DFT (r2SCAN) run on MnAuSi2 (P4/nmm) finished: largest atomic moment = 1.41 μB, magnetisation = 0.02 T, size of the spin polarisation at Fermi level = 7 %, lead of parallel spins over the best other order = -14 meV per magnetic atom
r2SCAN+U run on PbNiO3 (R3c) finished: largest atomic moment = 1.67 μB, magnetisation = 0.00 T, lead of parallel spins over the best other order = -45 meV per magnetic atom
r2SCAN+U run on Ca₃Co₂O₅ (Pmn2₁) finished: largest atomic moment = 2.48 μB, magnetisation = 0.00 T, lead of parallel spins over the best other order = -40 meV per magnetic atom
r2SCAN+U run on CuZnV₂O₆ (P1) finished: largest atomic moment = 0.79 μB, magnetisation = 0.12 T
r2SCAN+rVV10 run on Ti₃Cu₃Sb₄ (P4/mmm) finished: largest atomic moment = 0.84 μB, magnetisation = 0.00 T, size of the spin polarisation at Fermi level = 0.00 %, lead of parallel spins over the best other order = -32 meV per magnetic atom
r2SCAN+rVV10 run on RhVS₃ (Pna2₁) finished: largest atomic moment = 1.66 μB, magnetisation = 0.29 T, lead of parallel spins over the best other order = 6 meV per magnetic atom
r2SCAN+U run on CuSiO₃ (copper(II) metasilicate) (Pmc2₁) finished: largest atomic moment = 0.73 μB, magnetisation = 0.00 T, lead of parallel spins over the best other order = -1 meV per magnetic atom
r2SCAN+U run on Ba8Mn3Os4WO24 (R-3m) (remark: the magnetic order is undecided) finished: largest atomic moment = 4.19 μB, magnetisation = 0.00 T, lead of parallel spins over the best other order = -21 meV per magnetic atom
r2SCAN+rVV10 run on Zn₃CoTe₅ (Pmma) finished: largest atomic moment = 1.34 μB, magnetisation = 0.05 T, size of the spin polarisation at Fermi level = 86 %, lead of parallel spins over the best other order = 18 meV per magnetic atom
DFT (r2SCAN) run on CrGa₄Ge (C2/m) finished: largest atomic moment = 1.83 μB, magnetisation = 0.00 T, size of the spin polarisation at Fermi level = 0.00 %, lead of parallel spins over the best other order = -11 meV per magnetic atom
r2SCAN+rVV10 run on CrRuO₅ (C2/c) finished: largest atomic moment = 0.56 μB, magnetisation = 0.00 T, size of the spin polarisation at Fermi level = 0.00 %, lead of parallel spins over the best other order = -46 meV per magnetic atom
r2SCAN+U run on CaNiMoO₄(O₂) (P1̄) finished: largest atomic moment = 1.65 μB, magnetisation = 0.00 T, lead of parallel spins over the best other order = -23 meV per magnetic atom
r2SCAN+U run on BaNi₂HfO₆ (Pmma) (remark: the magnetic order is undecided) finished: largest atomic moment = 1.38 μB, magnetisation = 0.19 T, size of the spin polarisation at Fermi level = 100 %, lead of parallel spins over the best other order = 0.0 meV per magnetic atom
DFT (r2SCAN) run on Mn₂CoZn (Fm3̄m) finished: largest atomic moment = 3.52 μB, magnetisation = 1.93 T, size of the spin polarisation at Fermi level = 12 %, lead of parallel spins over the best other order = 72 meV per magnetic atom
hybrid DFT (HSE06) run on CuHgO₂ (C2/m) finished: largest atomic moment = 0.72 μB, magnetisation = 0.00 T, lead of parallel spins over the best other order = -19 meV per magnetic atom
r2SCAN+rVV10 run on FeIn₂O₄(OH) (P3m1) finished: largest atomic moment = 3.68 μB, magnetisation = 0.00 T, lead of parallel spins over the best other order = -277 meV per magnetic atom